{"formula": "gaseous Nb(NtBu)Br", "case": "name: bromo(tert-butylimido)niobium", "xc": "B2GP-PLYP-D3(BJ)//ωB97X-D3(BJ)", "remark": "the singlet is spin-contaminated, so the true gap is probably about twice this", "electronic energy of the singlet relative to the triplet [eV]": 0.21}
{"formula": "gaseous SeOCl⁻", "case": "triplet, anion of: chlorooxoselenium", "xc": "ωB97M-V//ωB97X-D3(BJ)", "remark": "a ground state's spin is unsure", "electronic energy of the singlet relative to the triplet [eV]": 0.04}
{"formula": "gaseous CI⁻", "case": "triplet, anion of: iodomethylidyne radical", "xc": "ωB97M-V//ωB97X-D3(BJ)", "remark": "the singlet is spin-contaminated, so the true gap is probably about twice this", "electronic energy of the singlet relative to the triplet [eV]": 0.54}
{"formula": "gaseous TiHCl", "case": "name: chlorohydridotitanium", "xc": "PBE0-D3(BJ)//ωB97X-D3(BJ)", "remark": "the singlet is spin-contaminated, so the true gap is probably about twice this", "electronic energy of the singlet relative to the triplet [eV]": 0.40}
{"formula": "gaseous W(O)H⁻", "case": "triplet, anion of: hydridooxotungsten", "xc": "r2SCAN-D4//ωB97X-D3(BJ)", "remark": "the singlet is spin-contaminated, so the true gap is probably about twice this", "electronic energy of the singlet relative to the triplet [eV]": 0.04}
{"formula": "gaseous TaH2⁺", "case": "triplet, cation of: tantalum dihydride", "xc": "ωB97M-V//ωB97X-D3(BJ)", "remark": "the singlet is spin-contaminated, so the true gap is probably about twice this", "electronic energy of the singlet relative to the triplet [eV]": 0.19}
{"formula": "gaseous MoF4(OH)⁻", "case": "triplet, anion of: tetrafluoro(hydroxo)molybdenum", "xc": "ωB97M-V//ωB97X-D3(BJ)", "remark": "the singlet is spin-contaminated, so the true gap is probably about twice this", "electronic energy of the singlet relative to the triplet [eV]": 0.37}
{"formula": "gaseous MoO(NMe2)⁺", "case": "triplet, cation of: (dimethylamido)oxomolybdenum", "xc": "B2GP-PLYP-D3(BJ)//ωB97X-D3(BJ)", "remark": "the singlet is spin-contaminated, so the true gap may differ much", "electronic energy of the singlet relative to the triplet [eV]": 0.20}
{"formula": "gaseous MoF3⁺", "case": "triplet, cation of: molybdenum trifluoride", "xc": "ωB97M-V//ωB97X-D3(BJ)", "remark": "the singlet is spin-contaminated, so the true gap is probably about twice this", "electronic energy of the singlet relative to the triplet [eV]": 0.30}
{"formula": "gaseous WF(NH2)", "case": "name: amidofluorotungsten", "xc": "ωB97M-V//ωB97X-D3(BJ)", "remark": "the singlet is spin-contaminated, so the true gap is probably about twice this; a ground state's spin is unsure", "electronic energy of the singlet relative to the triplet [eV]": 0.35}
{"formula": "gaseous WO(OMe)⁻", "case": "triplet, anion of: methoxooxotungsten", "xc": "B2GP-PLYP-D3(BJ)//ωB97X-D3(BJ)", "remark": "the singlet is spin-contaminated, so the true gap is probably about twice this; a ground state's spin is unsure", "electronic energy of the singlet relative to the triplet [eV]": 0.27}
{"formula": "gaseous Ta(OMe)2⁻", "case": "triplet, anion of: dimethoxotantalum", "xc": "ωB97M-V//ωB97X-D3(BJ)", "remark": "the singlet is spin-contaminated, so the true gap is probably about twice this; a ground state's spin is unsure", "electronic energy of the singlet relative to the triplet [eV]": 0.32}